At the PBEsol on r²SCAN geometries level, one impact of a neutral 50 eV Ar atom on CH₃-passivated Si(111) surface with every top Si atom bonded to one CH₃ (incident along the normal, on a line that passes 1.03 Å from H 2.3 Å above the top and 1.30 Å from H 2.3 Å above the top, slab at 0 K, at the moment of the greatest force on the projectile) (remark: not checked against measurements; one trajectory, not a mean) shows a potential energy (relative to the slab at rest and the projectile far away) of 26.28 eV.